LiBiBr₄, two-dimensional (2D) nanosheet, biaxially strained in plane by +0.5% / DFT (LDA) / calculated minimum direct band gap: 2.659 eV
hexagonal WMo₃Te₈ (P-6m2, No. 187), (0001)-plane biaxial strain: +2.4% / r²SCAN+rVV10 / calculated minimum direct band gap: 0.849 eV
monoclinic InLi₇O₄ (C2/m, No. 12) / HSE03 / calculated minimum direct band gap: 1.987 eV
GeS (germanium monosulfide), two-dimensional (2D) nanosheet, uniaxial strain of -1.5% parallel to the shortest primitive vector / PBE+D3 / calculated minimum direct band gap: 1.954 eV